Simulation summary

CoAl1−xZrx (x = 0.5) (Pm-3m), random mixed crystal by r2SCAN => site-averaged size of the atomic-sphere spin moment on cobalt 0.95 μB, site-averaged size of the atomic-sphere spin moment on zirconium 0.21 μB
Zr2Co0.5Ir0.5 (I4/mcm), random mixed crystal by r2SCAN => site-averaged size of the atomic-sphere spin moment on cobalt 0.89 μB